* [In(OH)₂(H₂O)₄]⁺ cation in water, octahedral, S = 0: ωB97M-V/SMD//B3LYP-D4 with no outer waters intrinsic atomic orbital charge on In 1.63 e, mean intrinsic atomic orbital charge per water ligand 0.15 e, mean intrinsic atomic orbital charge per hydroxide ligand -0.62 e, intrinsic atomic orbital charge on the most positive H 0.436 e